Computed values

Al2O3-on-GaN heterostructure with (0001) substrate orientation, Ga atom (bonded to 3 N at 1.86 to 1.87 Å; 3.2 Å from the defect's centre; 1.4 Å into the GaN from the interface at the Ga face (0001) of GaN) at an O vacancy with added 2 H (charge +4; 1.7 Å into the amorphous Al2O3 from the interface at the Ga face (0001) of GaN) in a stack
functional: r2SCAN ΔSCF on HSE06 geometries
remark: atoms' shifts narrowly missed their lab check; one small model of the interface; the glass has partly ordered; includes a wider rearrangement of the stack; the passivant doesn't stay bonded at the defect
Ga 2p XPS peak shift towards higher binding energy from the mean peak position inside defect-free GaN: 2.02 eV

gallium zinc oxide (amorphous, 1 Ga per 5 Zn), O atom (bonded to 1 Ga and 3 Zn; 3.39 Å from the defect) at interstitial H (charge -1; as a hydroxyl; nearest metals Zn at 2.2 Å, Zn at 2.3 Å, Zn at 2.3 Å, Zn at 2.4 Å and Zn at 2.5 Å)
functional: LAK on r2SCAN geometries
remark: such values missed their lab check; a learned potential made the glass; it may ionize in a larger cell; metals trap two of the electrons, and in HSE06 such forms are almost never as stable as charge +1
¹⁷O quadrupolar coupling constant C_Q: 1.42 MHz

V_P near the interface of pseudomorphic In0.5Ga0.5P on GaAs(001), 0.7 angstroms inside the In0.5Ga0.5P from interface 1, at a site with 3 Ga and 1 In bonds
functional: hybrid DFT (HSE06)
remark: one site in one model; this method missed its lab check
vertical CTL from q = +1 to q = 0 with respect to the GaAs VBM: 1.13 eV
E_rel (q: +1 → 0, after the vertical transition): 0.48 eV
vertical CTL from q = 0 to q = +1 with respect to the GaAs VBM: 0.25 eV
E_rel (q: 0 → +1, after the vertical transition): 0.40 eV
mass-weighted structural difference between the equilibrium geometries in charge states +1 and 0: 7.1 amu^½ Å

bare monoclinic HfO2(001), surface Hf atom (bonded to 6 O, and to Cl of the adsorbate; 1.1 Å below the adsorbate-free surface's top heavy atom) beside reacted AlCl3 (split into AlCl2 (on Hf and O) and Cl (on Hf)), coverage 0.95 per nm²
functional: HSE06 ΔSCF on r2SCAN+rVV10 geometries
remark: its lab check passed, but had no case like this; the surface is metastable, as it has a lower form; its calibration, in a metal, may not carry over; other products may be lower; less sure for a transition metal in a compound
E_B(Hf 4f7/2) (adsorbate-free surface E_vac = 0, calibrated to one experimental line): 22.24 eV

Mn at the Σ9 (221)[1-10] symmetric tilt grain boundary in fcc Rh, substituted for Rh, areal solute concentration 4.62 atoms/nm²
functional: PBEsol + Landauer transport
remark: the same calculation in r2SCAN missed its lab check on pure metals' clean boundaries; what a magnetic solute adds depends strongly on the functional; may not be converged
spin-up RA product: 0.879 fΩ m²
AR_↓: 1.25 fΩ m²

an antiparallel bilayer of PtS2 sliding from AbC AcB to AbC BaC stacking, at -2% biaxial strain, sites lettered from the bottom, anions in capitals
functional: optB86b-vdW
remark: not checked against measurements
maximum lateral force per unit area during interlayer sliding: 529 MPa

Si(110):H (one H per top Si atom) after 9.6 nm⁻² of the H is displaced by I, reaction H(surface) + HI(g) → I(surface) + H2(g), cell area 1.25 nm²
functional: r2SCAN+rVV10
remark: this method missed its lab check on metals; a rebuilt layer, which a real surface needn't reach
average reaction energy from zero to this coverage: -0.51 eV
mean differential reaction energy over the coverage step from 7.2 per nm² to this coverage: -0.09 eV

cubic diamond (C), complex formed by a substitutional N dopant and a substitutional Mg dopant, charge +1, spin 1, about C3v symmetry, nucleus: C with 4 C at 1.48 to 1.55 Å, 1.48 Å from the atom with the most spin, mean of 3 alike
functional: hybrid DFT (HSE06)
¹³C hyperfine tensor eigenvalue with the smallest absolute value: -5.85 MHz
principal ¹³C hyperfine coupling constant of intermediate magnitude: -8.62 MHz
largest-magnitude principal value of the ¹³C hyperfine tensor: -9.10 MHz
core polarisation term of the ¹³C isotropic HFCC: 0.22 MHz

Pd (Fm-3m), under [111] uniaxial tensile stress
functional: DFT (r2SCAN)
remark: a lower, probably false magnetic state was set aside
tensile stress (true) at 1% extension: 1.59 GPa
tensile stress (true) at 2.5% extension: 3.92 GPa
tensile stress (true) at 5% extension: 7.70 GPa
tensile stress (true) at 7.5% extension: 11.2 GPa

amorphous phase of In-Ga-Zn-O with 10:1:1 cation stoichiometry, H that isn't a hydroxyl's at an O vacancy holding one H (charge 0; with one electron trapped on metals)
functional: LAK on r2SCAN geometries
remark: not checked against measurements; a learned potential made the glass; such forms are almost never the stable ones; most sites may ionize in a larger cell; some sites have a separate and much higher structure than the next lower charge's
⟨a_iso(¹H)⟩ over 6 sites: 71 MHz
A_iso(¹H) (min. of 6 sites): 10 MHz
¹H isotropic hyperfine parameter (upper end of the range over 6 sites): 277 MHz
spread (1 s.d.) of the isotropic hyperfine constant a_iso of ¹H among 6 sites: 102 MHz

amorphous In-Ga oxide (In:Ga = 1:5), O atom (bonded to 3 Ga; 2.04 Å from the defect) at an O vacancy with two H 4.0 and 5.8 Å away (charge +2; as one H on metal and a hydroxyl; the missing O was bonded to 3 Ga; the metals nearest to the vacant site are Ga at 2.1 Å, Ga at 2.2 Å, Ga at 2.6 Å, Ga at 2.8 Å and Ga at 3.0 Å)
functional: LAK on r2SCAN geometries
remark: such values missed their lab check; a learned potential made the glass; includes a lasting rearrangement of the glass
¹⁷O quadrupolar coupling constant C_Q: 4.54 MHz

the reaction Ta((CH3)3CN)(N(CH3)2)N* → Ta((CH3)3CN)N* + N(CH3)2* on N-terminated ε-TaN(10-11)
functional: harmonic transition-state theory on r2SCAN+rVV10//rev-vdW-DF2
remark: the same calculation in rev-vdW-DF2 missed its lab check on barriers
log10 of the rate constant of the forward reaction in s⁻¹ at 200 °C: 1.5
log10 of the rate constant of the forward reaction in s⁻¹ at 300 °C: 3.4
log10 of the rate constant of the forward reaction in s⁻¹ at 400 °C: 4.8
log10 of the reverse rate constant in s⁻¹ at 300 °C, per site at unit coverages: 5.3

W interstitial in a-Ta3N5, lowest-energy site per supercell, averaged over supercells
functional: PBEsol on r2SCAN geometries
remark: not checked against measurements; a learned potential made the glass; charge or spin leaves the guest in some cells; an electronic state is unsure; this method may prefer other sites; a charge between them is left out, as it didn't stay on the guest
(+6/+4) charge transition level above the VBM: 1.01 eV

amorphous In-Ga oxide (In:Ga = 1:2), O atom (bonded to 1 In and 2 Ga; 3.05 Å from the defect) at an O vacancy holding two H (charge +2; as one H on metal and a hydroxyl; the missing O was bonded to 1 In and 2 Ga; nearest metals Ga at 1.9 Å, In at 2.2 Å, Ga at 2.5 Å, Ga at 2.8 Å and Ga at 3.6 Å)
functional: DFT (r2SCAN)
remark: not checked against measurements; a learned potential made the glass; without the cell's charged background, about 0.2 eV higher per unit of positive charge; with the core hole its sign may differ
initial-state oxygen 1s core-electron binding energy minus its mean value in the film without defects: 0.29 eV
initial-state O 1s core-level binding energy shift relative to the same atom in the defect-free structure: -0.14 eV

Ga DB (N_3 back-bonds) with added F near the HfO2/GaN(0001) interface, Ga-face GaN(0001)/HfO2, interface no. 1, 0.7 Å on the GaN side
functional: DFT (r2SCAN)
remark: one site in one model; shallow levels aren't counted; a lower structure may be missing; the passivant also bonds to other atoms
stable charge state for E_F from E_V to E_C in GaN: 0.00 e

Si₂Ge-back-bonded Ge dangling bond near the interface of SiO2 with strain-free Si0.5Ge0.5(001), 0.5 Å into the Si0.5Ge0.5 from interface 2, total charge 0, reaction: Ge-H + H2O → Ge-OH + H2
functional: hybrid DFT (HSE06)
remark: one path at one site in one model; not checked against measurements
activation energy of the forward reaction: 2.24 eV